Computed values

At the PBE+D3(BJ) level, orthorhombic Na2LiAg2F5 (space group #44) (remark: doubtful: it includes the strain energy of another functional's geometry) shows an energy of mixing from Na3Ag2F5 and Li3Ag2F5 in the Immm structure of 7.157 meV/atom.